First-principles data

## (111) surface of diamond covered with hydrogen except at the reaction site, reaction H(g) + CH3* → CH2* + H2(g) (abstraction by a radical) at a surface C atom, neighbouring C site occupied by H, cell area 0.88 nm²
r2SCAN+rVV10 results
ZPE(TS) − ZPE(adsorbed state): -0.08 eV
zero-point correction to ETS, with the separated reactants as the zero of energy: -0.05 eV
zero-point energy correction to the adsorption energy before reaction: 0.03 eV
change in zero-point energy from the separated reactants to the separated products: -0.13 eV